(100)-oriented Co4Ni8Cu surface [C2/m], 3.9 Å film by EAM (force field) → specific surface energy 2.2 J m⁻²
(010)-oriented RuSbAs surface [P21/c], 12.8 Å film by DFT (r2SCAN) → specific surface energy 1.3 J m⁻²
(100)-oriented CaMgCu surface [Pbcm], 17.1 Å film by MACE-MPA-0 (machine-learned potential) → specific surface energy 0.6 J m⁻²
(110)-oriented Ti2RuNiGe2 surface [Pmn21], 9.7 Å film by DFT-PBEsol → specific surface energy 2.1 J m⁻²
(11-20)-oriented MgInVCl6 surface [P312], 12.6 Å film by r2SCAN+rVV10 → specific surface energy 0.3 J m⁻²
(11-20)-oriented Ta2NbWC2 surface [P3m1], 7.7 Å film by DFT-PBEsol → specific surface energy 3.7 J m⁻²
(10-10)-oriented Y3Au2Ag3 surface [P-62m], 12.8 Å film by hybrid DFT (HSE06) (remark: doubtful: it includes the strain energy of another functional's geometry) → specific surface energy 1.4 J m⁻²
(110)-oriented Fr2NaFeCl6 surface [Fm-3m], 14.6 Å film by hybrid DFT (HSE06) → specific surface energy 0.2 J m⁻²
(101)-oriented LaCo2As2 surface [I4/mmm], 7.5 Å film by PET-OMat-S (machine-learned potential) → specific surface energy 0.9 J m⁻²
(11-20)-oriented Au6AgSn8 surface [R-3], 8.1 Å film by rev-vdW-DF2 (remark: doubtful: it includes the strain energy of another functional's geometry) → specific surface energy 0.6 J m⁻²
(10-11)-oriented W7Cr6 surface [R-3m], 12.4 Å film by DFT (LDA) (remark: doubtful: it includes the strain energy of another functional's geometry) → specific surface energy 3.9 J m⁻²
(10-10)-oriented Ti6Bi2P surface [P-62m], 12.5 Å film by DFT-PBEsol → specific surface energy 1.2 J m⁻²
(100)-oriented Mn2FeCo surface [I4/mmm], 5.2 Å film by MACE-MPA-0 (machine-learned potential) → specific surface energy 2.4 J m⁻²
MnCoNi2 [I4/mmm], (100) surface, 5.2 Å film by PET-OMat-S (machine-learned potential) → specific surface energy 2.3 J m⁻²
(100)-oriented CaCo4In6 surface [I-42m], 9.9 Å film by DFT-PBEsol → specific surface energy 1.3 J m⁻²
(11-20)-oriented InAlNSb surface [P3m1], 3.9 Å film by PET-OMAD-S (machine-learned potential) → specific surface energy 0.2 J m⁻²